Computed values

compound	symmetry	system	functional	adsorption energy of COOH by r2SCAN [eV]	adsorption energy of HCOO by r2SCAN [eV]	adsorption energy of COOH less that of HCOO by r2SCAN [eV]
orthorhombic NiGe	Pnma	(011) surface, slab: large	DFT (r2SCAN)	-0.66	-1.62	0.961
MnCr2Se4	C2/m	(010) surface	DFT (r2SCAN)	-0.87	-1.78	0.907
CaMgAu5	I-4m2	(110) surface	DFT (r2SCAN)	-1.20	-2.46	1.257
BaSr2Au8Sn3	C2/m	(112) surface	DFT (r2SCAN)	-1.55	-2.62	1.073
Fe3Co4Al	P4/mmm	(112) surface, slab: large	DFT (r2SCAN)	-1.71	-2.06	0.345
Fe3Al2Si	P-3m1	(10-12) surface	DFT (r2SCAN)	-1.67	-2.30	0.63